Relaxed structures from a DFT study of interstitial Au in HfZrO4 (P-1)

They can include metastable forms and reference structures, such as a clean host or a free molecule. Learned potentials proposed many of the starting structures, and made any amorphous part.

A periodic cell (AuHf12O48Zr12, charge +1), relaxed in r2SCAN with forces of up to 0.19 eV/Å left:
73
Lattice="-6.0065 5.1987 -5.2178 -6.0416 -5.2094 -5.2139 -3.3502 0.0228 10.493" pbc="T T T"
O -8.525 -0.912 -7.026
Zr -10.26 0.174 -6.705
Hf -7.375 -2.404 -6.293
Hf -7.384 2.813 -6.321
O -9.107 1.752 -6.058
O -10.923 -1.299 -5.321
O -6.358 1.329 -5.169
O -6.267 -3.929 -5.075
O -11.395 1.275 -5.086
O -8.112 -1.743 -4.411
O -8.128 3.472 -4.432
Hf -9.839 -2.812 -4.102
Hf -9.836 2.394 -4.125
Zr -12.059 -0.219 -3.693
Zr -6.951 -0.206 -3.689
O -8.665 0.876 -3.435
O -10.463 -1.356 -2.709
O -5.367 -1.446 -2.69
O -5.347 3.818 -2.723
O -5.844 -3.903 -2.462
O -5.786 1.325 -2.508
O -10.965 1.37 -2.482
O -7.639 -0.866 -1.777
O -12.725 -0.818 -1.759
O -2.502 -0.832 -1.823
O -7.637 4.323 -1.775
Zr -9.38 0.211 -1.509
Zr -4.236 0.246 -1.468
Zr -14.447 0.234 -1.439
Hf -6.468 -2.399 -1.068
Hf -6.462 2.809 -1.085
O -8.192 -3.45 -0.789
O -3.024 1.721 -0.757
O -8.183 1.753 -0.82
O -10.029 -1.289 -0.095
O -4.894 -1.262 -0.093
O -10.488 1.252 0.094
O -5.363 1.283 0.129
O -12.392 -1.702 0.78
O -7.202 -1.738 0.831
O -7.201 3.457 0.815
Hf -8.915 -2.788 1.104
Hf -8.936 2.402 1.06
Zr -11.17 -0.244 1.514
Zr -6.015 -0.217 1.545
Zr -0.926 -0.225 1.53
O -7.787 -4.334 1.813
O -12.943 0.757 1.834
O -7.778 0.872 1.751
O -2.634 0.889 1.818
O -9.589 -1.339 2.505
O -4.453 -1.349 2.527
O -9.477 3.847 2.567
O -10.129 1.402 2.682
O -4.947 1.36 2.747
O -10.022 -3.834 2.808
O -6.784 -0.863 3.475
Zr -8.572 0.305 3.589
Zr -3.345 0.242 3.726
Hf -5.568 2.829 4.139
Hf -5.562 -2.402 4.157
O -7.367 1.864 4.329
O -7.304 -3.421 4.482
O -3.988 -1.256 5.14
O -9.164 -1.233 5.122
O -9.148 3.967 5.164
O -4.458 1.298 5.374
Au -7.419 -0.26 5.942
O -6.116 -1.998 6.219
Hf -8.09 2.474 6.297
Hf -8.045 -2.936 6.43
Zr -4.917 -0.171 6.866
O -6.656 1.179 7.192

A periodic cell (AuHf12O48Zr12, charge -3), relaxed in r2SCAN with forces of up to 0.27 eV/Å left:
73
Lattice="-6.0065 5.1987 -5.2178 -6.0416 -5.2094 -5.2139 -3.3502 0.0228 10.493" pbc="T T T"
O -8.564 -0.924 -6.972
Zr -10.225 0.238 -6.644
Hf -7.337 -2.418 -6.331
Hf -7.31 2.831 -6.301
O -9.005 1.724 -5.924
O -10.833 -1.309 -5.28
O -6.262 -3.892 -5.103
O -11.345 1.301 -5.056
O -6.256 1.271 -5.097
O -8.079 -1.779 -4.381
O -8.073 3.475 -4.383
Hf -9.792 -2.89 -4.112
Hf -4.713 -2.886 -4.056
Hf -9.784 2.423 -4.097
Zr -6.919 -0.225 -3.712
Zr -11.71 -0.224 -3.62
O -8.651 0.849 -3.406
O -5.36 -1.371 -2.726
O -5.287 3.856 -2.695
O -10.278 -1.456 -2.608
O -5.811 1.367 -2.507
O -5.86 -3.88 -2.446
O -10.868 1.341 -2.419
O -2.529 -0.939 -1.859
O -12.645 -0.799 -1.794
O -7.558 -0.769 -1.755
O -7.605 4.322 -1.748
Zr -4.207 0.196 -1.567
Zr -14.375 0.316 -1.556
Zr -9.327 0.22 -1.415
Hf -6.526 -2.38 -1.076
Hf -6.419 2.799 -1.061
O -8.317 -3.275 -0.94
O -3.008 1.696 -0.803
O -8.16 1.785 -0.822
O -13.061 1.237 -0.232
O -4.876 -1.293 -0.148
O -10.042 -1.279 -0.04
O -5.314 1.236 0.066
O -10.425 1.223 0.19
O -12.396 -1.676 0.843
O -7.224 -1.69 0.755
O -6.994 3.18 0.908
Hf -8.928 -2.766 1.147
Hf -8.928 2.385 1.093
Zr -6.029 -0.198 1.492
Zr -0.874 -0.217 1.543
Zr -11.211 -0.175 1.56
O -7.841 0.797 1.763
O -2.63 0.819 1.797
O -12.803 1.032 2.137
O -4.495 -1.342 2.419
O -9.668 -1.293 2.539
O -9.569 3.776 2.59
O -10.166 -3.855 2.744
O -4.997 1.366 2.664
O -10.077 1.362 2.798
O -7.662 -3.097 2.868
O -6.721 -0.738 3.465
Zr -8.49 0.243 3.731
Zr -3.474 0.17 3.754
Hf -5.918 -2.509 4.104
Hf -5.544 2.819 4.137
O -7.366 1.852 4.382
O -4.272 -1.452 4.985
O -9.133 -1.27 5.13
O -9.129 3.978 5.185
O -4.711 1.334 5.279
O -6.489 -1.697 5.991
Au -2.125 0.005 6.097
Hf -8.027 2.427 6.334
Zr -5.074 -0.231 6.669
O -6.875 0.899 7.016

A periodic cell (AuHf12O48Zr12, charge -3, atomic moments summing to 1.5 μB), relaxed in r2SCAN with forces of up to 0.29 eV/Å left:
73
Lattice="-6.0065 5.1987 -5.2178 -6.0416 -5.2094 -5.2139 -3.3502 0.0228 10.493" pbc="T T T"
O -8.568 -0.923 -6.974
Zr -10.25 0.235 -6.639
Hf -7.342 -2.413 -6.323
Hf -7.325 2.823 -6.305
O -9.009 1.717 -5.931
O -10.798 -1.334 -5.292
O -6.254 -3.889 -5.106
O -11.336 1.323 -5.055
O -6.255 1.271 -5.096
O -8.071 -1.776 -4.379
O -8.081 3.476 -4.409
Hf -9.8 -2.869 -4.111
Hf -4.71 -2.883 -4.059
Hf -9.797 2.421 -4.098
Zr -6.923 -0.219 -3.709
Zr -11.753 -0.259 -3.623
O -8.663 0.846 -3.416
O -5.358 -1.369 -2.725
O -5.293 3.864 -2.702
O -10.27 -1.452 -2.612
O -5.868 -3.88 -2.455
O -5.816 1.379 -2.502
O -10.878 1.364 -2.428
O -2.543 -0.936 -1.856
O -12.671 -0.839 -1.79
O -7.554 -0.751 -1.756
O -7.637 4.274 -1.813
Zr -4.218 0.208 -1.553
Zr -14.38 0.317 -1.549
Zr -9.349 0.22 -1.434
Hf -6.52 -2.371 -1.089
O -8.319 -3.241 -0.978
Hf -6.432 2.81 -1.046
O -3.007 1.697 -0.802
O -8.166 1.769 -0.809
O -13.061 1.258 -0.253
O -4.873 -1.279 -0.14
O -10.049 -1.268 -0.031
O -5.322 1.239 0.075
O -10.439 1.231 0.191
O -7.217 -1.684 0.745
O -12.394 -1.685 0.848
O -7.01 3.155 0.928
Hf -8.934 2.351 1.108
Hf -8.917 -2.741 1.161
Zr -6.024 -0.197 1.497
Zr -0.874 -0.225 1.52
Zr -11.214 -0.181 1.575
O -7.843 0.778 1.776
O -2.624 0.823 1.776
O -12.813 1.022 2.128
O -4.488 -1.329 2.432
O -9.667 -1.296 2.547
O -9.605 3.755 2.57
O -4.99 1.371 2.676
O -10.175 -3.852 2.757
O -7.647 -3.094 2.838
O -10.074 1.343 2.804
O -6.709 -0.738 3.476
Zr -8.483 0.233 3.744
Zr -3.424 0.188 3.716
Hf -5.89 -2.496 4.101
Hf -5.536 2.812 4.157
O -7.347 1.831 4.402
O -4.208 -1.41 5.031
O -9.123 -1.272 5.136
O -9.129 3.967 5.172
O -4.644 1.326 5.299
O -6.467 -1.698 5.999
Au -2.124 0.014 6.085
Hf -8.034 2.427 6.338
Zr -5.092 -0.226 6.697
O -6.88 0.895 7.021

A periodic cell (AuHf12O48Zr12, charge -2, atomic moments summing to 0.8 μB), relaxed in r2SCAN with forces of up to 0.22 eV/Å left:
73
Lattice="-6.0065 5.1987 -5.2178 -6.0416 -5.2094 -5.2139 -3.3502 0.0228 10.493" pbc="T T T"
O -8.567 -0.924 -6.979
Zr -10.232 0.236 -6.652
Hf -7.345 -2.415 -6.329
Hf -7.323 2.825 -6.301
O -9.019 1.72 -5.927
O -10.838 -1.309 -5.28
O -6.254 -3.897 -5.111
O -11.371 1.291 -5.054
O -6.256 1.271 -5.099
O -8.08 -1.779 -4.383
O -8.078 3.47 -4.387
Hf -9.789 -2.885 -4.117
Hf -4.714 -2.88 -4.056
Hf -9.791 2.417 -4.098
Zr -6.921 -0.221 -3.716
Zr -11.735 -0.249 -3.618
O -8.653 0.852 -3.407
O -5.357 -1.366 -2.725
O -5.29 3.856 -2.7
O -10.309 -1.432 -2.622
O -5.856 -3.878 -2.456
O -5.814 1.367 -2.506
O -10.875 1.32 -2.423
O -2.542 -0.935 -1.854
O -12.687 -0.826 -1.811
O -7.562 -0.767 -1.765
O -7.607 4.316 -1.757
Zr -4.22 0.196 -1.552
Zr -14.394 0.331 -1.533
Zr -9.32 0.226 -1.418
Hf -6.518 -2.372 -1.091
Hf -6.417 2.796 -1.065
O -8.311 -3.261 -0.956
O -3.014 1.698 -0.802
O -8.159 1.783 -0.805
O -13.067 1.265 -0.253
O -4.876 -1.295 -0.137
O -10.049 -1.266 -0.042
O -5.319 1.237 0.075
O -10.431 1.241 0.192
O -7.225 -1.674 0.74
O -12.396 -1.678 0.838
O -6.989 3.194 0.912
Hf -8.918 -2.739 1.15
Hf -8.931 2.357 1.116
Zr -6.021 -0.202 1.501
Zr -0.872 -0.224 1.533
Zr -11.208 -0.177 1.569
O -7.828 0.797 1.778
O -2.627 0.818 1.787
O -12.802 1.03 2.124
O -4.487 -1.348 2.442
O -9.663 -1.299 2.542
O -9.609 3.776 2.562
O -10.156 -3.859 2.749
O -4.979 1.373 2.679
O -7.618 -3.134 2.808
O -10.067 1.355 2.801
O -6.717 -0.752 3.47
Zr -8.486 0.234 3.742
Zr -3.442 0.19 3.726
Hf -5.883 -2.501 4.103
Hf -5.551 2.82 4.157
O -7.349 1.833 4.399
O -4.217 -1.402 5.03
O -9.13 -1.278 5.131
O -9.131 3.97 5.175
O -4.652 1.328 5.298
O -6.47 -1.695 5.994
Au -2.137 -0.006 6.097
Hf -8.034 2.427 6.335
Zr -5.123 -0.225 6.692
O -6.88 0.895 7.022

A periodic cell (AuHf12O48Zr12, charge +3), relaxed in r2SCAN with forces of up to 0.24 eV/Å left:
73
Lattice="-6.0065 5.1987 -5.2178 -6.0416 -5.2094 -5.2139 -3.3502 0.0228 10.493" pbc="T T T"
O -8.471 -0.888 -7.002
Zr -10.145 0.229 -6.662
O -9.011 1.766 -5.993
O -10.916 -1.267 -5.285
O -6.252 1.268 -5.169
O -6.198 -3.921 -5.073
O -11.384 1.281 -5.084
O -8.156 -1.763 -4.46
O -8.054 3.49 -4.36
Hf -9.926 -2.7 -4.11
Hf -9.891 2.364 -4.108
Zr -7.02 -0.228 -3.79
Zr -12.086 -0.19 -3.672
Zr -6.54 5.011 -3.51
O -8.697 0.885 -3.449
O -5.412 -1.357 -2.801
O -10.477 -1.319 -2.696
O -5.956 1.413 -2.591
O -5.169 3.799 -2.649
O -10.967 1.385 -2.475
O -5.746 -3.842 -2.434
O -12.769 -0.856 -1.75
O -2.617 -0.918 -1.764
O -7.627 -0.834 -1.806
O -7.55 4.384 -1.785
Zr -4.584 0.201 -1.731
Zr -14.471 0.237 -1.462
Zr -9.37 0.24 -1.482
Hf -6.529 -2.397 -1.071
Hf -6.483 2.83 -1.038
O -3.071 1.717 -0.871
O -8.227 -3.461 -0.836
O -8.199 1.782 -0.8
O -4.961 -1.276 -0.16
O -10.019 -1.271 -0.097
Au -2.558 0.005 -0.009
O -10.498 1.293 0.14
O -5.381 1.295 0.062
O -12.32 -1.759 0.841
O -7.23 -1.757 0.817
O -7.205 3.472 0.837
Hf -8.952 -2.803 1.098
Hf -8.928 2.399 1.109
Zr -11.147 -0.219 1.525
Zr -6.048 -0.213 1.503
O -2.505 0.929 1.747
O -7.811 -4.327 1.82
O -12.89 0.856 1.846
O -7.749 0.878 1.792
O -9.549 -1.362 2.518
O -4.398 -1.319 2.471
O -9.61 3.855 2.561
O -10.04 1.342 2.738
O -4.867 1.375 2.695
O -10.111 -3.855 2.788
O -6.698 -0.85 3.439
Zr -8.429 0.211 3.713
Zr -3.355 0.198 3.726
Hf -5.546 2.834 4.145
Hf -5.558 -2.374 4.162
Hf -10.625 -2.343 4.152
Hf -10.591 2.722 4.152
O -7.279 -3.42 4.442
O -7.27 1.761 4.417
O -9.132 -1.259 5.125
O -3.984 -1.247 5.129
O -9.093 3.937 5.195
O -4.485 1.28 5.345
O -6.283 -1.713 6.095
Hf -7.98 -2.779 6.33
Hf -7.992 2.4 6.293
Zr -5.112 -0.163 6.75
O -6.922 0.849 7.04

A periodic cell (AuHf12O48Zr12, charge +2, atomic moments summing to 0.9 μB), relaxed in r2SCAN with forces of up to 0.17 eV/Å left:
73
Lattice="-6.0065 5.1987 -5.2178 -6.0416 -5.2094 -5.2139 -3.3502 0.0228 10.493" pbc="T T T"
O -8.641 -0.992 -7.053
Zr -10.532 0.194 -6.9
Hf -7.28 2.836 -6.309
O -9.135 1.814 -6.099
O -10.965 -1.284 -5.331
Au -8.563 0.01 -5.188
O -6.25 -3.935 -5.122
O -11.394 1.288 -5.103
O -6.171 1.291 -5.034
O -8.115 3.45 -4.424
O -8.005 -1.797 -4.271
Hf -9.856 -2.825 -4.057
Hf -9.868 2.474 -4.078
Zr -12.047 -0.215 -3.668
Zr -6.605 -0.189 -3.464
O -8.495 1 -3.313
O -5.374 3.849 -2.76
O -10.409 -1.321 -2.694
O -5.188 -1.396 -2.606
O -5.941 -3.795 -2.54
O -10.901 1.37 -2.473
O -5.72 1.368 -2.391
O -7.597 4.359 -1.76
O -12.72 -0.854 -1.738
O -7.562 -0.824 -1.71
O -2.427 -0.843 -1.746
Zr -14.454 0.216 -1.461
Zr -9.361 0.223 -1.447
Zr -4.125 0.241 -1.407
Hf -6.47 -2.376 -0.995
Hf -6.486 2.812 -1.026
O -8.192 -3.427 -0.754
O -8.178 1.742 -0.742
O -2.979 1.769 -0.727
O -9.992 -1.257 -0.043
O -4.879 -1.254 -0.025
O -10.494 1.287 0.171
O -5.339 1.294 0.183
O -12.31 -1.711 0.869
O -7.198 -1.737 0.889
O -7.199 3.459 0.865
Hf -8.927 -2.799 1.158
Hf -8.921 2.401 1.152
Zr -0.962 -0.221 1.474
Zr -11.126 -0.193 1.575
Zr -6.032 -0.185 1.59
O -7.758 -4.327 1.832
O -12.925 0.853 1.838
O -2.658 0.867 1.814
O -7.768 0.884 1.866
O -9.585 -1.338 2.601
O -4.432 -1.328 2.559
O -9.527 3.85 2.557
O -10.047 -3.839 2.786
O -10.079 1.352 2.823
O -4.918 1.39 2.784
O -6.722 -0.842 3.514
Zr -8.44 0.245 3.795
Zr -3.328 0.243 3.771
Hf -10.618 -2.442 4.207
Hf -5.552 -2.369 4.189
Hf -5.525 2.839 4.189
O -7.281 -3.432 4.458
O -7.246 1.78 4.477
O -9.091 -1.257 5.232
O -3.982 -1.262 5.161
O -9.105 3.947 5.159
O -4.455 1.304 5.398
O -6.287 -1.741 6.101
Hf -8.008 -2.792 6.342
Hf -7.959 2.427 6.367
Zr -5.109 -0.201 6.788
O -6.847 0.882 7.102

A periodic cell (AuHf12O48Zr12, charge +1), relaxed in r2SCAN with forces of up to 0.21 eV/Å left:
73
Lattice="-6.0065 5.1987 -5.2178 -6.0416 -5.2094 -5.2139 -3.3502 0.0228 10.493" pbc="T T T"
O -8.526 -0.851 -7.019
Zr -10.258 0.233 -6.726
Hf -7.399 -2.395 -6.308
Hf -7.342 2.825 -6.266
O -9.075 1.765 -6.022
O -10.923 -1.26 -5.335
O -6.283 -3.894 -5.11
O -11.395 1.313 -5.102
O -6.285 1.281 -5.132
O -8.119 -1.732 -4.414
O -8.095 3.475 -4.388
Hf -9.843 -2.784 -4.136
Hf -9.814 2.417 -4.125
Zr -12.06 -0.158 -3.719
Zr -6.924 -0.212 -3.719
O -8.639 0.904 -3.429
O -10.468 -1.271 -2.743
O -5.325 -1.333 -2.74
O -5.311 3.856 -2.725
O -5.848 -3.831 -2.495
O -10.93 1.407 -2.487
O -5.82 1.374 -2.514
O -7.636 -0.861 -1.811
O -12.728 -0.72 -1.766
O -7.61 4.35 -1.774
O -2.495 -0.846 -1.745
Zr -4.257 0.244 -1.533
Zr -9.343 0.252 -1.518
Zr -14.499 0.279 -1.443
Hf -6.474 -2.373 -1.106
Hf -11.612 -2.213 -1.139
Hf -6.441 2.831 -1.081
O -8.201 -3.441 -0.794
O -8.148 1.751 -0.776
O -3.068 1.763 -0.818
O -10.045 -1.253 -0.129
O -4.909 -1.259 -0.122
O -10.479 1.279 0.123
O -5.377 1.286 0.103
O -12.359 -1.736 0.807
O -7.25 -1.693 0.758
O -7.168 3.472 0.854
Hf -8.939 -2.781 1.087
Hf -8.891 2.413 1.111
Zr -11.222 -0.195 1.509
Zr -6.04 -0.225 1.466
Zr -0.889 -0.186 1.517
O -7.788 -4.271 1.822
O -12.94 0.859 1.836
O -7.769 0.858 1.835
O -2.629 0.892 1.787
O -9.642 -1.324 2.48
O -4.484 -1.292 2.515
O -9.504 3.846 2.6
O -10.147 1.396 2.723
O -4.897 1.479 2.701
O -10.073 -3.822 2.786
O -6.972 -1.144 3.299
Zr -8.705 0.225 3.641
Zr -3.311 0.232 3.699
Hf -5.532 -2.435 4.206
O -7.499 2.037 4.291
O -7.268 -3.468 4.512
Au -6.186 0.287 4.543
O -9.161 -1.249 5.127
O -3.911 -1.301 5.179
O -9.139 3.998 5.19
O -4.467 1.287 5.381
O -6.259 -1.81 6.169
Hf -8.059 2.451 6.343
Hf -8.051 -2.783 6.362
Zr -5.056 -0.256 6.914
O -6.84 0.916 7.04

A periodic cell (AuHf12O48Zr12, charge +1), relaxed in r2SCAN with forces of up to 0.22 eV/Å left:
73
Lattice="-6.0065 5.1987 -5.2178 -6.0416 -5.2094 -5.2139 -3.3502 0.0228 10.493" pbc="T T T"
O -8.563 -0.904 -6.988
Zr -10.354 0.285 -6.857
Hf -7.315 -2.428 -6.278
Hf -7.326 2.813 -6.293
O -9.105 1.808 -6.081
O -10.953 -1.251 -5.322
O -6.239 -3.968 -5.131
O -11.444 1.326 -5.11
O -6.207 1.291 -5.054
Au -9.081 -0.296 -4.58
O -8.112 3.501 -4.449
O -7.864 -2.042 -4.198
Hf -9.841 2.452 -4.127
Zr -12.063 -0.205 -3.649
Zr -6.654 -0.169 -3.551
O -8.437 1.173 -3.225
O -10.457 -1.41 -2.652
O -5.224 -1.364 -2.65
O -5.317 3.861 -2.731
O -5.888 -3.808 -2.536
O -10.911 1.326 -2.463
O -5.73 1.364 -2.408
O -7.598 -0.813 -1.759
O -2.445 -0.839 -1.772
O -7.595 4.31 -1.756
O -12.744 -0.86 -1.73
Zr -14.485 0.214 -1.458
Zr -4.151 0.226 -1.433
Zr -9.348 0.256 -1.416
Hf -6.488 -2.377 -1.045
Hf -6.454 2.816 -1.018
O -8.211 -3.435 -0.789
O -8.139 1.724 -0.69
O -3.019 1.772 -0.736
O -4.899 -1.252 -0.056
O -10 -1.255 -0.038
O -10.48 1.288 0.18
O -5.335 1.281 0.195
O -7.225 -1.726 0.847
O -12.311 -1.721 0.875
O -7.189 3.466 0.867
Hf -8.938 -2.799 1.147
Hf -3.773 2.259 1.205
Hf -8.911 2.4 1.169
Zr -0.895 -0.244 1.5
Zr -11.124 -0.208 1.598
Zr -6.038 -0.218 1.582
O -7.774 -4.326 1.829
O -2.67 0.746 1.829
O -12.89 0.886 1.814
O -7.748 0.888 1.875
O -4.452 -1.372 2.552
O -9.564 -1.342 2.584
O -9.536 3.86 2.56
O -10.069 -3.826 2.792
O -4.913 1.326 2.807
O -10.057 1.36 2.811
O -6.738 -0.867 3.496
Zr -8.449 0.247 3.786
Zr -3.324 0.192 3.782
Hf -5.569 -2.386 4.188
Hf -5.532 2.826 4.195
O -7.291 -3.438 4.447
O -7.253 1.767 4.479
O -3.988 -1.282 5.167
O -9.104 -1.242 5.199
O -9.097 3.927 5.169
O -4.457 1.292 5.401
O -6.311 -1.73 6.083
Hf -8.044 -2.788 6.33
Hf -7.973 2.436 6.37
Zr -5.123 -0.205 6.79
O -6.852 0.889 7.091

A periodic cell (AuHf12O48Zr12, atomic moments summing to 0.8 μB), relaxed in r2SCAN with forces of up to 0.14 eV/Å left:
73
Lattice="-6.0065 5.1987 -5.2178 -6.0416 -5.2094 -5.2139 -3.3502 0.0228 10.493" pbc="T T T"
O -8.503 -0.826 -7.024
Zr -10.229 0.196 -6.682
Hf -7.396 -2.394 -6.335
Hf -7.34 2.767 -6.307
O -9.092 1.754 -5.996
O -10.97 -1.283 -5.311
O -6.26 1.217 -5.165
O -6.277 -3.918 -5.089
O -11.406 1.241 -5.057
O -8.176 -1.705 -4.502
Hf -9.874 -2.824 -4.178
O -7.868 3.129 -4.229
Hf -9.842 2.253 -4.071
Zr -12.098 -0.259 -3.673
Zr -6.957 -0.265 -3.75
Zr -6.717 5.035 -3.59
O -8.74 0.733 -3.43
O -8.411 -3.919 -3.125
O -5.389 -1.367 -2.773
O -10.526 -1.415 -2.708
O -5.262 3.824 -2.69
O -5.902 1.359 -2.559
O -5.775 -3.864 -2.438
O -10.989 1.288 -2.449
O -2.567 -0.951 -1.857
O -7.692 -0.933 -1.812
O -7.638 4.36 -1.798
O -12.806 -0.899 -1.749
Zr -4.337 0.232 -1.619
Zr -14.52 0.219 -1.46
Zr -9.405 0.169 -1.481
Hf -6.561 -2.425 -1.068
Hf -6.505 2.799 -1.091
O -3.149 1.87 -0.956
O -8.244 1.742 -0.832
O -8.198 -3.549 -0.64
O -5.092 -1.308 -0.166
O -10.066 -1.306 -0.088
O -10.532 1.268 0.146
O -5.512 1.325 0.066
Au -3.115 -0.312 0.665
O -12.379 -1.76 0.845
O -7.302 -1.74 0.839
O -7.266 3.469 0.799
Hf -8.964 2.387 1.101
Hf -8.983 -2.836 1.157
Zr -11.198 -0.224 1.535
Zr -6.076 -0.226 1.509
O -12.923 0.865 1.828
O -7.797 0.871 1.796
O -7.799 -4.331 1.87
O -4.504 -1.45 2.537
O -9.611 -1.358 2.529
O -9.573 3.846 2.542
O -4.933 1.301 2.725
O -10.124 -3.867 2.781
O -10.094 1.367 2.753
O -6.776 -0.879 3.441
Zr -8.502 0.205 3.719
Zr -3.363 0.253 3.755
Hf -5.601 -2.399 4.154
Hf -5.592 2.793 4.151
O -7.32 -3.46 4.446
O -7.317 1.744 4.421
O -9.153 -1.287 5.131
O -4.027 -1.273 5.139
O -9.125 3.948 5.166
O -4.516 1.278 5.362
O -6.342 -1.735 6.038
Hf -8.045 -2.784 6.338
Hf -8.069 2.384 6.317
Zr -5.151 -0.232 6.772
O -6.91 0.858 7.004

A periodic cell (AuHf12O48Zr12, atomic moments summing to 0.8 μB), relaxed in r2SCAN with forces of up to 0.25 eV/Å left:
73
Lattice="-6.0065 5.1987 -5.2178 -6.0416 -5.2094 -5.2139 -3.3502 0.0228 10.493" pbc="T T T"
Au -9.563 -2.336 -7.148
O -8.283 -0.587 -6.842
Zr -10.275 0.333 -6.676
Hf -7.363 2.836 -6.346
O -9.13 1.837 -6.019
O -10.994 -1.185 -5.297
O -6.314 1.266 -5.165
O -11.408 1.344 -5.056
O -6.172 -3.924 -5.046
O -8.118 -1.768 -4.429
O -8.139 3.515 -4.437
Hf -9.829 -2.854 -4.07
Hf -9.837 2.43 -4.096
Zr -12.055 -0.215 -3.683
Zr -6.945 -0.21 -3.701
O -8.695 0.873 -3.443
O -5.506 3.858 -2.8
O -10.461 -1.366 -2.691
O -5.359 -1.365 -2.699
O -5.962 1.305 -2.525
O -10.971 1.362 -2.461
O -5.841 -3.831 -2.438
O -2.56 -0.931 -1.892
O -12.758 -0.858 -1.764
O -7.69 -0.89 -1.795
O -7.692 4.316 -1.763
Zr -4.265 0.204 -1.559
Zr -14.479 0.209 -1.469
Zr -9.395 0.222 -1.496
Hf -6.503 -2.363 -1.051
Hf -6.497 2.821 -1.081
O -8.199 1.743 -0.79
O -8.198 -3.46 -0.716
O -2.749 1.302 -0.489
O -10.037 -1.27 -0.059
O -4.942 -1.23 -0.093
O -10.509 1.275 0.147
O -5.343 1.332 0.13
O -12.397 -1.687 0.808
O -7.22 3.462 0.832
O -7.24 -1.712 0.852
Hf -8.943 -2.81 1.148
Hf -8.938 2.412 1.116
Zr -6.039 -0.189 1.54
Zr -0.972 -0.186 1.513
Zr -11.139 -0.185 1.571
O -7.775 -4.328 1.826
O -7.776 0.88 1.808
O -12.895 0.856 1.873
O -2.597 0.985 1.987
O -4.456 -1.327 2.52
O -9.552 3.874 2.525
O -9.55 -1.361 2.563
O -10.058 1.409 2.731
O -10.062 -3.854 2.804
O -4.951 1.364 2.763
O -6.749 -0.836 3.477
Zr -8.491 0.249 3.725
Zr -3.365 0.244 3.783
Hf -5.595 -2.377 4.156
Hf -5.561 2.841 4.163
Hf -10.506 -2.431 4.303
O -7.307 -3.436 4.445
O -7.319 1.801 4.396
O -4.021 -1.269 5.146
O -9.168 3.945 5.108
O -9.064 -1.249 5.205
O -4.499 1.312 5.39
O -6.281 -1.793 6.065
Hf -8.106 2.389 6.263
Hf -8.002 -2.794 6.411
Zr -5.155 -0.217 6.759
O -6.98 0.738 6.887

A periodic cell (AuHf12O48Zr12, charge -1), relaxed in r2SCAN with forces of up to 0.19 eV/Å left:
73
Lattice="-6.0065 5.1987 -5.2178 -6.0416 -5.2094 -5.2139 -3.3502 0.0228 10.493" pbc="T T T"
O -8.564 -0.896 -7.006
Zr -10.265 0.241 -6.706
Hf -7.378 -2.397 -6.32
Hf -7.358 2.822 -6.325
O -9.072 1.755 -6.011
O -10.915 -1.23 -5.303
O -6.312 -3.897 -5.106
O -11.394 1.346 -5.073
O -6.279 1.296 -5.116
O -8.131 -1.737 -4.407
O -8.101 3.495 -4.437
Hf -9.866 -2.801 -4.146
Hf -4.726 -2.833 -4.077
Hf -9.798 2.439 -4.132
Zr -6.944 -0.197 -3.732
Zr -11.894 -0.09 -3.572
O -8.655 0.894 -3.44
O -10.422 -1.331 -2.677
O -5.361 -1.331 -2.73
O -5.325 3.876 -2.723
O -5.871 -3.848 -2.474
O -5.838 1.394 -2.512
O -10.837 1.369 -2.422
O -2.54 -0.868 -1.833
O -12.8 -0.815 -1.814
O -7.598 -0.772 -1.81
O -7.67 4.3 -1.824
Zr -4.241 0.234 -1.552
Zr -9.33 0.226 -1.445
Hf -6.497 -2.337 -1.109
Hf -6.443 2.817 -1.063
O -8.296 -3.267 -0.964
O -8.188 1.789 -0.776
O -3.061 1.763 -0.826
O -10.067 -1.254 -0.08
O -4.892 -1.26 -0.143
O -5.348 1.258 0.063
O -10.499 1.264 0.181
O -7.275 -1.62 0.69
O -12.423 -1.668 0.801
Au -8.258 4.926 0.754
O -6.957 3.147 0.98
Hf -8.9 -2.841 1.074
Hf -8.949 2.292 1.144
Zr -6.051 -0.211 1.474
Zr -0.904 -0.203 1.508
Zr -11.181 -0.23 1.564
O -7.846 0.782 1.801
O -2.665 0.878 1.756
O -12.868 0.939 1.953
O -7.381 -3.608 2.309
O -4.502 -1.317 2.434
O -9.626 -1.384 2.528
O -9.662 3.744 2.549
O -4.995 1.403 2.676
O -10.093 -3.865 2.758
O -10.09 1.311 2.793
O -6.802 -0.876 3.412
Zr -8.485 -4.88 3.724
Zr -8.508 0.215 3.748
Zr -3.43 0.269 3.659
Hf -5.737 -2.422 4.117
Hf -5.594 2.847 4.139
O -7.349 1.795 4.396
O -7.256 -3.621 4.725
O -4.244 -1.304 5.007
O -9.164 -1.262 5.144
O -9.143 3.981 5.144
O -4.638 1.37 5.284
O -6.437 -1.675 6.046
Hf -8.065 2.442 6.325
Zr -5.163 -0.191 6.71
O -6.884 0.935 7.025
